DFT results

Formula  Space group  Theory  Remark  Polycrystalline longitudinal sound velocity [km/s]  Transverse wave speed c_T in a polycrystalline solid [km/s]  Debye characteristic temperature from elastic data [K]
TaW2Nb  F-43m  PET-OMAD-S (machine-learned potential)  -  4.422  2.042  269.0
AuNi7  Fm-3m  HSE06  doubtful  5.503  3.341  476.2
La4Rh4AgAu  C2/m  r²SCAN  -  3.413  1.357  160.0
LiZrPtGa  F-43m  PET-OMat-S (machine-learned potential)  -  4.716  2.551  336.7
Ba2LuAsO6  Fm-3m  PET-OMat-S (machine-learned potential)  -  5.919  3.482  478.8
Sc3CoRuNi  I4/mmm  PBEsol  -  5.869  3.151  422.7
Ba3SrH4N4  Imm2  PBEsol  -  3.668  1.811  235.8
Zr4Sc2C3  C2/m  HISS  -  6.309  3.596  461.2
Ga2AlSbAs2  Cm  PBEsol  -  4.794  2.753  312.7
Mn3Co  Pm-3m  MEAM (force field)  -  5.288  2.451  360.2
Ru4NiPt3P4  P-43m  HSEsol  -  6.046  3.129  437.4
Ti3Mo2WGe2Si  Amm2  HISS  -  6.248  3.295  443.8
LaAg3Al  Cm  PBEsol  -  3.473  1.360  167.2
Ga3AlP2N2  Pmm2  PBEsol  -  6.811  3.816  510.1
Ta3Zn  Pm-3n  PET-OMat-S (machine-learned potential)  -  3.897  1.841  238.0
Eu2Mg2SiGe  Pmc2_1  PBEsol  -  4.316  2.610  301.9
La2Lu4CuAg  I4mm  PBEsol  -  2.964  1.577  176.9
Cs2KAlCl6  Fm-3m  PET-OMAD-S (machine-learned potential)  -  3.246  1.759  189.4
LiAgGa2Te4  I-4  PBEsol  -  3.283  1.669  180.2
Mg2NiPd3Al2  I4mm  PBEsol  -  5.098  2.468  339.7
Mo6B2Ge  P312  PBEsol  -  5.669  2.856  389.6
MgVFe4  F-43m  PET-OMat-S (machine-learned potential)  -  5.575  3.516  493.8
LiSbF6  Fm-3m  PET-MAD-S 1.6 (machine-learned potential)  -  4.153  2.282  308.0
TiRhCu4  F-43m  PET-OMAD-S (machine-learned potential)  -  5.405  2.661  385.2
Zr8Se3S  Imm2  PBEsol  -  5.468  3.002  362.4
W2Mo2Si5Ge3  I4mm  PBEsol  -  6.999  4.420  602.3
BaLaSn2O6  Fm-3m  PBEsol  -  5.708  3.202  435.8
ReMn2Ga  Fm-3m  MACE-MPA-0 (machine-learned potential)  -  5.091  2.369  336.9
ZrAgGa  F-43m  PBEsol  -  4.741  2.352  289.9
Rb2CdZnF6  Fm-3m  PET-MAD-S 1.6 (machine-learned potential)  -  4.787  2.516  336.9
In4AlPN4  Imm2  PET-MAD-S 1.6 (machine-learned potential)  -  5.779  3.037  399.8
Al5PAs4  Imm2  PBEsol  -  6.112  3.431  403.6